Ta2VW3 in P4/mmm, (110) surface, d_slab = 8.9 Å / mBEEF / density of states within about 0.2 eV of the Fermi level 0.885 states/eV per atom
SrY2O4 in Cmcm / mBJ / electron effective mass 0.84 m_e
TaAg5Pt3 in Imm2 / EAM (force field) / elastic Debye temperature 182.4 K
LiGaO2 in I-42d, neutral lithium vacancy, supercell of 32 atoms / mTASK / net spin moment of the cell 1 μB / largest spin moment on one atom 0.233 μB
HfNbSn in I4/mmm / DFT (PBEsol) / bulk modulus 137 GPa
Zr2Sn3S5Se5 in P3m1, selenium-site arsenic (site 5 of 5), 1/15 substitution / DFT-LDA (remark: doubtful: it includes the strain energy of another functional's geometry) / substitution energy 2.0 eV
BaPtNiAl5 in Imm2, (010) surface, 14.4 Å film / DFT (PBEsol) / work function 3.6 eV
CaMg5Se6 in P31m / MS1 (remark: doubtful: the cell and its end members may not have kept one structure) / energy of mixing from MgSe and CaSe in the P63mc structure 31.22 meV/atom
Nb5In in P4/mmm, neutral niobium vacancy (next to 14 Nb), supercell of 24 atoms / r2SCAN meta-GGA / density of states within about 0.4 eV of the Fermi level 0.896 states/eV per atom
WAl3 in C2/m / r2SCAN+D3(BJ)-ATM+SOC / density of states within about 0.4 eV of the Fermi level 0.162 states/eV per atom
Ca2CrSbO6 in P21/c, (010) surface, d_slab = 11.0 Å / HSE12s / largest spin moment on one atom 2.572 μB
CdZn4O5 in I-4, oxygen-site phosphorus (next to 1 Cd and 3 Zn), 1/15 substitution / HSE06 hybrid DFT / calculated widest gap near the Fermi level 1.019 eV / calculated gap between filled and empty levels 1.019 eV / net spin moment of the cell 1 μB / largest spin moment on one atom 0.366 μB
Y4Sb3 in I-43d, antimony-site bismuth, 1/12 substitution / HSE06 hybrid DFT (remark: doubtful: it includes the strain energy of another functional's geometry) / substitution energy 0.6 eV
SrYPt2P2 in P-3m1, (11-20) surface, 8.2 Å film / HSE06 hybrid DFT (remark: doubtful: it includes the strain energy of another functional's geometry) / surface energy 1.3 J/m2
InAl4BAs6 in P3m1, indium-site titanium, 1/4 substitution / r2SCAN meta-GGA (remark: doubtful: the moment doesn't fit the electron count, so bands are partly filled on this k-mesh) / calculated widest gap near the Fermi level 0.344 eV / calculated gap between filled and empty levels 0.000 eV
FeRh3Al2 in P4/mmm, (101) surface, d_slab = 5.6 Å / N12 / density of states within about 0.2 eV of the Fermi level 0.682 states/eV per atom / spin polarisation near the Fermi level -36.35 % / largest spin moment on one atom 3.036 μB